Computed values

- triclinic CoNi7Si8 (P-1), dilute Sb impurity: DFT-r2SCAN heat of solution of Sb 1.28 eV, heat of solution of Sb at saturation 1.28 eV, change of volume by one atom of Sb 10.0 Å³
- tetragonal Co8Fe (I4/mmm), dilute Sb impurity: DFT-r2SCAN heat of solution of Sb 0.89 eV, heat of solution of Sb at saturation 1.08 eV, change of volume by one atom of Sb 7.8 Å³
- TiNbC2 (R-3m), dilute Sb solute: DFT-r2SCAN heat of solution of Sb 5.13 eV, heat of solution of Sb at saturation 5.13 eV, change of volume by one atom of Sb 4.2 Å³
- orthorhombic Co2N (Pnnm), dilute Sb impurity: DFT-r2SCAN heat of solution of Sb 3.58 eV, heat of solution of Sb at saturation 3.77 eV, change of volume by one atom of Sb 13.9 Å³
- rhombohedral C2NTa4 (R-3m), dilute Sb impurity: DFT-r2SCAN heat of solution of Sb 3.59 eV, heat of solution of Sb at saturation 3.59 eV, change of volume by one atom of Sb 3.8 Å³
- V5Co (Cmmm), dilute Sb solute: DFT-r2SCAN heat of solution of Sb -0.22 eV, heat of solution of Sb at saturation 0.90 eV, change of volume by one atom of Sb 12.4 Å³
- orthorhombic CoGe2 (Cmce), dilute Sb impurity: DFT-r2SCAN heat of solution of Sb 0.37 eV, heat of solution of Sb at saturation 0.49 eV, change of volume by one atom of Sb 7.7 Å³
- monoclinic B4Co3Fe (Pm), dilute Sb impurity: DFT-r2SCAN heat of solution of Sb 5.44 eV, heat of solution of Sb at saturation 5.44 eV, change of volume by one atom of Sb 9.6 Å³
- rhombohedral Hf5N4 (R-3m), dilute Sb impurity: DFT-r2SCAN heat of solution of Sb 1.21 eV, heat of solution of Sb at saturation 2.09 eV, change of volume by one atom of Sb 7.5 Å³
- Fe3Ir2 (C2/m), dilute Sb solute: DFT-r2SCAN heat of solution of Sb 0.82 eV, heat of solution of Sb at saturation 1.33 eV, change of volume by one atom of Sb 8.4 Å³
- HfCoGe2 (Pbam), dilute Sb solute: DFT-r2SCAN heat of solution of Sb 0.61 eV, heat of solution of Sb at saturation 0.80 eV, change of volume by one atom of Sb 6.5 Å³, excess of the heat at saturation over that from the element 0.19 eV
- rhombohedral ordered Hf0.75Ti0.25N (R-3m), dilute Sb impurity: DFT-r2SCAN heat of solution of Sb 5.51 eV, heat of solution of Sb at saturation 5.51 eV, change of volume by one atom of Sb 6.4 Å³